Simulation summary

Calculations on Al<sub>4</sub>O<sub>10</sub>SnTi (#38) with PBE0-1/3 yield a bulk modulus K of 203 GPa.

Calculations on SrCu2SiS4 (I-42m) (+3.6% biaxial strain in the (001) plane) with r²SCAN (remark: doubtful: two programs disagree under PBEsol) yield a lowest ω<sub>opt</sub>(Γ) (< 0 if imaginary) of 29.42 cm^-1.

Calculations on GeLa<sub>2</sub>Li<sub>2</sub>Mg<sub>2</sub>Si<sub>3</sub> (#5) with r²SCAN yield a density of 3.946 g/cm^3, an average nearest-neighbor distance of 2.689 angstrom, an a of 6.111 angstrom, a b-axis lattice constant of 11.21 angstrom, a c of 6.107 angstrom and a lattice angle β of the conventional cell of 90.05 degrees.

Calculations on Fe<sub>3</sub>Ge<sub>3</sub>Hf<sub>2</sub>Ru<sub>3</sub>Ti (#44) with r²SCAN yield a hole effective mass m<sub>h</sub>* harmonically averaged over directions of 0.203 mₑ, a maximum phonon frequency at Γ (simulation cell) of 293.4 cm^-1 and an excess enthalpy over a mechanical mixture of F-43m TiRuFeGe and F-43m HfRuFeGe of 6.208 meV per atom.

With HSE06, we obtain for Pb3SnSe3Te (R3m) (-2% biaxial strain in the (0001) plane) a theoretical direct band gap of 0.661 eV.

With PBEsol, we obtain for AlCuMg<sub>2</sub>S<sub>4</sub> (#121) a hole effective mass m<sub>h</sub>* harmonically averaged over directions of 1.126 mₑ, a shear modulus (VRH average) of 23.73 GPa, a Young's modulus E in the Hill approximation of 64.07 GPa, an elastic modulus C<sub>11</sub> of 88.18 GPa, an elastic modulus C<sub>12</sub> of 61.64 GPa and an elastic modulus C<sub>13</sub> of 61.10 GPa.

Calculations on RaSe<sub>3</sub>Sr<sub>2</sub> (#164) (under biaxial strain of +2% in the (11-20) plane, other dimensions fixed) with M05-2X yield a theoretical direct band gap of 5.466 eV.

Calculations on AlS<sub>3</sub>Si (#12) with rVV10 yield a bulk modulus K of 28 GPa.

Calculations on Cu<sub>6</sub>NiRh (#123) with HISS yield an electronic DOS in a window of about ±0.2 eV centered on the Fermi energy of 0.316 states/eV per atom.

With PBEsol, we obtain for NbCr2Si (Ama2) (on the lattice of Ta2NbSi) (remark: doubtful) an average nearest-neighbor distance of 2.593 angstrom and a mean bond length between the Cr site and its 14 nearest neighbours of 2.944 angstrom.

With vdW-DF-C09, we obtain for O<sub>8</sub>TaVY<sub>2</sub> (#119) (remark: doubtful: it includes the strain energy of another functional's geometry) an E<sub>form</sub> of -3.34 eV per atom.

With PBEsol, we obtain for Al<sub>2</sub>Nb (#59) an electron-phonon coupling strength λ of 0.513 and an electron mean free path λ (300 K) of 5.942 nm.